Ti2AuGa3 (Imm2) by r2SCAN => small-sphere absorption in water over the 400–700 nm range 12 μm²/μm³, small-sphere absorption in water over the 700–1350 nm range 4.9 μm²/μm³
GdCuOTe (P4/nmm) by r2SCAN => electric field gradient (EFG) Vzz at tellurium nuclei 9.07 ×10²¹ V/m², quadrupole asymmetry parameter for tellurium 0.00
BiRhF6 (R-3) by r2SCAN => single-crystal elastic constant C11 40.5 GPa, single-crystal elastic constant C12 6.9 GPa, single-crystal elastic constant C13 24.6 GPa, single-crystal elastic constant C33 61.7 GPa, single-crystal elastic constant C44 33.9 GPa, single-crystal elastic constant C14 -13.9 GPa
Ta2NiGe (P-1) by r2SCAN => unscreened Drude plasma energy 2.72 eV, unscreened plasma energy (minimum over polarisation directions) 2.52 eV, lowest plasmon energy ħω_pl 20.31 eV, absorptance averaged over the solar spectrum in the opaque limit 45 %, VLT (10 nm film) 23 %, bandwidth of hyperbolic dispersion 0.00 eV
K5FeO4 (Pbca) by HSE06 => computed min. direct gap 3.37 eV
MgTi2O4 (I4_1/a) by r²SCAN+U => pressure derivative of the band gap -22.2 meV/GPa, computed V(dE_g/dV) 3.61 eV, computed dE_g^dir/d ln V 3.67 eV, fractional change in magnetic moment per fractional change in volume 0.35, bulk modulus (K) 163 GPa
PdCuAu2 (Fm-3m) by r2SCAN => formation enthalpy -0.1 eV atom⁻¹
LiMoO2(PO4) (P21/c) by r2SCAN => electron effective mass 7.10 mₑ
C14H14N4O7 (P2_1) by r²SCAN+rVV10 shifted to the HSE06 gap => computed optical absorption onset relative to Eg 0.01 eV, direct absorption onset at α = 10 μm⁻¹ 2.87 eV, optical absorption coefficient for vertical transitions at a wavelength of 589 nm 0.00 per μm, ideal solar cell efficiency for a 0.5 μm thick absorber with direct absorption only 9.5 %
HoErO2S (P3m1) by r2SCAN => electron effective mass 0.67 mₑ
Na2MoBr6 (R-3) by HSE06 => computed min. direct gap 1.41 eV
SrCu2Se2 (P-3m1) by r2SCAN => splitting of the top two valence bands 0.00 eV